{"compound": "Zn8Ge6IrNbO24", "space_group": "P-1", "method": "r²SCANh", "computed bandgap [eV]": 1.72}
{"compound": "AgLiCs2Te2", "space_group": "P-4m2", "method": "HSE06+D3", "computed bandgap [eV]": 2.12}
{"compound": "Nb2HfBa2Cs2O10", "space_group": "I4/mmm", "method": "r2SCAN", "computed bandgap [eV]": 1.86}
{"compound": "Mo3TeS5", "space_group": "Cmc2_1", "method": "r²SCAN+rVV10", "computed bandgap [eV]": 0.84}
{"compound": "W7Zn", "space_group": "Im-3m", "method": "r2SCAN", "computed bandgap [eV]": 0.00}
{"compound": "chalcopyrite copper gallium diselenide", "method": "r²SCAN+rVV10", "computed bandgap [eV]": 0.57, "lab value": "band gap 1.67 eV (chalcopyrite)"}
{"compound": "Mg4Zn3O7", "space_group": "I4/mmm", "method": "HSE06", "computed bandgap [eV]": 3.86}
{"compound": "Bi3LiO8", "space_group": "Immm", "method": "HSE06 with spin-orbit coupling", "computed bandgap [eV]": 0.51}
{"compound": "Mo2SiSe2S4", "space_group": "P21/c", "method": "r2SCAN", "computed bandgap [eV]": 1.19}
{"compound": "Zr2YO5Cl", "space_group": "P2_1/c", "method": "HSE06", "computed bandgap [eV]": 5.36}
{"compound": "ordered Mg0.8Cd0.2S", "space_group": "I-4", "method": "an optimally tuned hybrid with spin-orbit coupling", "computed bandgap [eV]": 4.99}
{"compound": "GaMo2B2", "space_group": "P4/mbm", "method": "r2SCAN", "computed bandgap [eV]": 0.00}
{"compound": "AgCuCdGeSe4", "space_group": "I-4", "method": "HSE06", "computed bandgap [eV]": 0.82}
{"compound": "HfHgN2", "space_group": "R-3m", "method": "DD-r²SCANH with spin-orbit coupling", "computed bandgap [eV]": 1.45}
{"compound": "ordered SnTe0.5Se0.5", "space_group": "P2_1/c", "method": "HSE06", "computed bandgap [eV]": 0.78}
{"compound": "V2Na2As2O", "space_group": "I4/mmm", "method": "r2SCAN", "computed bandgap [eV]": 0.00}
{"compound": "ordered CuAlTe0.5Se1.5", "space_group": "C2", "method": "HSE06", "computed bandgap [eV]": 2.12}
{"compound": "AlBiSr2O6", "space_group": "P2_1/c", "method": "HSE06", "computed bandgap [eV]": 2.39}
{"compound": "Nb3Zr2Si4", "space_group": "P2_1/c", "method": "r2SCAN", "computed bandgap [eV]": 0.00}
{"compound": "Hf2Ag5F13", "space_group": "P1", "method": "HSE06", "computed bandgap [eV]": 2.71}
{"compound": "Nb3Zr3Hf2N8", "space_group": "Im-3m", "method": "r2SCAN", "computed bandgap [eV]": 0.00}
{"compound": "Be3CdTe4", "space_group": "I-42m", "method": "HSE06", "computed bandgap [eV]": 2.76}
{"compound": "Ti2SrBa2O7", "space_group": "R-3m", "method": "HSE06", "computed bandgap [eV]": 5.13}
{"compound": "NiAu2F12", "space_group": "R-3", "method": "HSE06", "computed bandgap [eV]": 3.56}
{"compound": "ScNaSiO4", "space_group": "Pnma", "method": "HSE06", "computed bandgap [eV]": 6.37}
{"compound": "ordered Mg0.5Cd0.5BeTe2", "space_group": "I-42m", "method": "HSE06", "computed bandgap [eV]": 2.88}
{"compound": "CdLi4Ge2TeSe6", "space_group": "Cc", "method": "HSE06", "computed bandgap [eV]": 2.52}
{"compound": "YCaSrKTe4", "space_group": "R3m", "method": "HSE06", "computed bandgap [eV]": 0.80}
{"compound": "Bi2Ca6S9", "space_group": "Cmcm", "method": "r²SCAN+rVV10", "computed bandgap [eV]": 2.53}
{"compound": "Al2Mg25O28", "space_group": "R-3m", "method": "HSE06", "computed bandgap [eV]": 6.31}
{"compound": "IrSc7Bi5La3O24", "space_group": "P1", "method": "G0W0 with spin-orbit coupling", "computed bandgap [eV]": 2.61}
{"compound": "PaLi2I6", "space_group": "Pnma", "method": "r²SCAN+rVV10", "computed bandgap [eV]": 1.15}